Simulation summary

SrCuBi (#129) / PET-OMat-S (machine-learned potential) / shear modulus (Hill average) 21.36 GPa / Young's modulus (Hill average) 54.13 GPa / elastic constant C11 69.01 GPa / elastic constant C12 26.22 GPa / elastic constant C13 24.04 GPa / elastic constant C33 62.52 GPa
SrTa₃O₆ (#160), potassium on the strontium site, 1 out of 5 / PET-OMat-S (machine-learned potential) / substitution energy 0.31 eV
Hf₆AgSb₂ (#189), (101̄0) surface plane, slab thickness = 6.7 Å / PBEsol / surface energy 1.83 J/m2
TiTa₂Nb₃C₃ (#146), neutral titanium-site vacancy, 36-atom supercell / HSE06 / density of states within about 0.4 eV of the Fermi level 0.403 states/eV per atom
K₂AuBr₄ (#123), calcium on the potassium site, 1 out of 8 / WC / density of states within about 0.4 eV of the Fermi level 0.277 states/eV per atom
Au₃Sb₂ (#55), (010) surface plane, slab thickness = 4.2 Å / HISS+SOC (remark: doubtful: it includes the strain energy of another functional's geometry) / surface energy 0.35 J/m2
Hf₅TiN₆ (#155), neutral hafnium-site vacancy (site 2 of 2), relative to the pure elements, supercell of 48 atoms / r²SCAN+SOC (remark: doubtful: it includes the strain energy of another functional's geometry) / formation energy 4.04 eV
Ge₈SSe₆Te (#1), arsenic on the selenium site (site 3 of 6), 1 out of 12 / PBEsol / theoretical gap between filled and empty levels 0.000 eV
TiAg₂Al₉ (#123), neutral aluminum-site vacancy (site 2 of 4), relative to the pure elements, supercell of 48 atoms / r2SCAN / formation energy 0.32 eV
LiRhS2 (P-3m1), (10-10) surface, 9.3 Å film / r2SCAN / ionization energy 5.37 eV
In₅P₃As₂ (#166) / PBEsol (remark: without LO-TO splitting) / highest zone-center phonon frequency 241 cm-1
HfTe (#187), (112̄0) surface plane, slab thickness = 9.2 Å / TM / theoretical band gap 0.00 eV
BaAg₂In₂ (#67), cesium on the barium site, 1 out of 6 / r²SCAN+SOC (remark: doubtful: it includes the strain energy of another functional's geometry) / substitution energy 1.81 eV
LaMnAl₁₁ (#2), zinc on the aluminum site (next to 10 Al), 1 out of 22 / HSE06 / density of states within about 0.4 eV of the Fermi level 0.355 states/eV per atom
LaFe₂PN (#63) / HSE06 / volume 13.1 Å³/atom
K₂Pb₂Ge₂O₇ (#147) / HSE06 / formation energy -1.62 eV/atom
Mg₃Y₄Bi (#166), (112̄0) surface plane, slab thickness = 5.3 Å / HSE06 / theoretical band gap 0.00 eV
AuBi₂F₁₂ (#2) / HISS+SOC / theoretical band gap 0.00 eV
Bi2AsS (R-3m), (11-20) surface, 8.0 Å film / HSE12s+SOC / theoretical band gap 0.00 eV
monoclinic LaTaO₄, niobium on the tantalum site, 1 out of 4 / r²SCAN+D3(BJ) (remark: doubtful: it includes the strain energy of another functional's geometry) / substitution energy 0.77 eV
La₃Ir₂PtSn₃ (#189), (101̄0) surface plane, slab thickness = 13.0 Å / PBEsol / surface energy 1.21 J/m2
Hf₃TiSe₈ (#164) / LDA (remark: doubtful: it includes the strain energy of another functional's geometry) / energy of mixing from HfSe2 and TiSe2 in the P-3m1 structure 14.08 meV/atom
InAl₉Sb₁₀ (#1), magnesium on the aluminum site (site 9 of 9), 1 out of 18 / MACE-MPA-0 (machine-learned potential) / substitution energy -0.07 eV
La₄Si₃ (#220), calcium on the lanthanum site, 12.5% Ca doping / HSE06 / density of states within about 0.4 eV of the Fermi level 0.546 states/eV per atom
La₂PbI₂ (#164), neutral lead-site vacancy, 35-atom supercell / r²SCAN+D3(BJ) / mean outward shift of the defect site's first shell of neighbours 0.004 Å / largest shift of a host atom 0.064 Å
AuAsTe (#2), (010) surface plane, slab thickness = 10.7 Å / MS-PBEl / density of states within about 0.2 eV of the Fermi level 0.315 states/eV per atom
MgTi₂Pd₄Zn (#166), neutral magnesium-site vacancy, 32-atom supercell / HSE06 / density of states within about 0.4 eV of the Fermi level 0.629 states/eV per atom
MgHfN₂ (#141), calcium on the magnesium site, 10% Ca doping / HSE06 / lattice constant a 4.417 Å / lattice constant c 9.193 Å / mean distance from the doped site to its 6 nearest neighbours 2.346 Å / change in volume per atom 1.703 %
NiAu₇ (#225) / PBEsol (remark: doubtful: the average over energy may be far from the value at the Fermi level itself, and can even change the other way) / density of states within about 0.4 eV of the Fermi level 0.489 states/eV per atom
InSn₃Se₄ (#123), (110) surface plane, slab thickness = 5.9 Å / r2SCAN / mean distance to the nearest neighbour 2.713 Å / distance between the film's outermost nuclei 3.081 Å / shortest distance between two atoms 2.667 Å
Nb₅Fe (#12) / PET-OMat-S (machine-learned potential) / bulk modulus 180 GPa
TaV₂W₃ (#123), rhenium on the tungsten site (next to 8 V and 6 W), 1 out of 12 / AM05 (remark: doubtful: it includes the strain energy of another functional's geometry) / substitution energy -0.68 eV